When Sc2Zr (C2/m) is calculated with r2SCAN, the volume is 24.2 Å³ per atom. When InSiS (R-3m) is calculated with r2SCAN+rVV10, the density is 3.98 g/cm³, the energy above competing phases is 35 meV/atom and the cohesive energy is 3.95 eV/atom. We ran r2SCAN on Li2SrAg2 (P4/mmm) and found that its shear modulus is 13 GPa and its Young's modulus is 35 GPa. When Nb5Bi (P42/mmc) is calculated with r2SCAN, for the best-conducting or the mean polarisation (remark: above a zero of ε1 at 0.52 eV that is too damped to count), the energy of the lowest plasmon for the best-conducting or the mean polarisation is 19.96 eV. When Ca4Rh3C5 (C2/m) is calculated with r2SCAN, the volume is 16.9 Å³ per atom. We ran HSE06 on LaBi7Ti6O24 (P1) and found that its volume is 12.9 Å³ per atom. When orthorhombic CaNbO3 is calculated with r2SCAN, with independent particles, the film's extinction coefficient k at 365 nm is 0.19 and the film's refractive index n at 365 nm is 1.99. When Hg2ZnS3 (Cmc21) is calculated with r2SCAN, the calculated least direct gap is 0.64 eV. We ran r2SCAN+rVV10 on MnFeGa2 (I4/mmm) and found that its shear modulus is 58 GPa and its Young's modulus is 152 GPa. When Hf4Se (P2/c) is calculated with r2SCAN, the calculated band gap is 0.00 eV. When pyrite-type PdAs2 is calculated with r2SCAN, the density is 7.77 g/cm³, the energy above competing phases is -97 meV/atom, the cohesive energy is 3.63 eV/atom and the states at Fermi level is 0.15 per eV per atom. When it is measured, the density is 7.935 g/cm³ (pyrite, 298 K). We ran PBEsol, for the best-conducting or the mean polarisation on V2SnC MAX phase (P63/mmc) (wavelength: 555, thickness: 200) (remark: above a zero of ε1 at 1.53 eV that is too damped to count) and found that its energy of the lowest plasmon for the best-conducting or the mean polarisation is 16.96 eV.